Calculated properties

Be5Se2Te3 (I-4m2), at 12 GPa by PBEsol (remark: without LO-TO splitting) => highest zone-center phonon frequency 652 cm-1
Pb2Ti3O8 (C2/m), +1% (010) biaxial strain by r2SCAN => lattice constant a 12.54 Å, lattice constant b 5.974 Å, lattice constant c 5.196 Å, density 6.221 g/cm³, mean distance to the nearest neighbour 2.001 Å, shortest distance from Pb to its first shell of neighbours 2.284 Å